α-quartz SiO2 (P3221), Zr on Si's site next to a vacancy of O, charge -1, spin 1/2, about C1 symmetry, nucleus: Si with 4 O at 1.58 to 1.63 Å, 3.27 Å from the atom with the most spin
functional: PBEsol on HSE06 geometries
remark: the isotropic part lacks core polarization
Si-29 contact hyperfine constant: -17.0 MHz
anisotropic ²⁹Si hyperfine constant b (A∥ = a + 2b): -1.08 MHz

beta-Si3N4 (P63/m), P on N's site, charge +1, spin 1/2, on the N site with 3 Si at a mean 1.73 Å, about C3h symmetry, nucleus: Si with 3 N at 1.70 to 1.71 Å and 1 P at 2.12 Å, 2.12 Å from the atom with the most spin, mean of 3 alike
functional: HSE06 hybrid DFT
remark: this charge is never the stable one; the isotropic part lacks core polarization
Si-29 contact hyperfine constant: 20.6 MHz
anisotropic ²⁹Si hyperfine constant b (A∥ = a + 2b): 1.13 MHz

diamond cubic elemental silicon (Fd-3m), interstitial Fe atom, charge 0, spin 1, about Td symmetry, nucleus: Si with 4 Si at 2.35 to 2.38 Å and 1 Fe at 2.74 Å, 2.74 Å from the atom with the most spin, mean of 6 alike
functional: HSE06 hybrid DFT
remark: the isotropic part lacks core polarization
Si-29 contact hyperfine constant: -6.16 MHz
anisotropic ²⁹Si hyperfine constant b (A∥ = a + 2b): 1.23 MHz

4H-carborundum (P6_3mc), C-site Cl neighboring the Si vacancy, 4H polytype, charge +2, spin 3/2, on the hexagonal site of Si and the quasi-cubic site of C, about Cs symmetry, nucleus: Si with 4 C at 1.84 to 1.90 Å, 1.84 Å from the atom with the most spin
functional: DD-PBE0 on HSE06 geometries
remark: a state with opposed spins is lower; the ground state is unsure; the isotropic part lacks core polarization
Si-29 contact hyperfine constant: 10.8 MHz
anisotropic ²⁹Si hyperfine constant b (A∥ = a + 2b): 0.25 MHz

zincblende Si0.5Ge0.5, Si-site B neighboring the Si vacancy, an ordered alloy, charge -1, spin 1, about Cs symmetry, nucleus: Si with 4 Ge at 2.40 to 2.43 Å, 5.74 Å from the atom with the most spin, mean of 2 alike
functional: HSE06 hybrid DFT
remark: the isotropic part lacks core polarization
Si-29 contact hyperfine constant: -13.4 MHz
anisotropic ²⁹Si hyperfine constant b (A∥ = a + 2b): -3.18 MHz

Si2N2O (disilicon dinitride oxide) (Cmc2_1), N-site C neighboring the O vacancy, charge 0, spin 1/2, about C1 symmetry, nucleus: Si with 1 O at 1.63 Å, 2 N at 1.72 Å and 1 C at 1.82 Å, 1.82 Å from the atom with the most spin
functional: PBEsol on HSE06 geometries
remark: the isotropic part lacks core polarization
Si-29 contact hyperfine constant: 30.4 MHz
anisotropic ²⁹Si hyperfine constant b (A∥ = a + 2b): 0.65 MHz

zircon-type hafnium orthosilicate, Si-on-Hf antisite defect, charge +2, spin 1, about C1 symmetry, nucleus: Si with 4 O at 1.57 to 1.67 Å, 3.29 Å from the atom with the most spin
functional: PBEsol on HSE06 geometries
remark: a lower, rearranged state exists; the isotropic part lacks core polarization
Si-29 contact hyperfine constant: 13.2 MHz
anisotropic ²⁹Si hyperfine constant b (A∥ = a + 2b): 0.31 MHz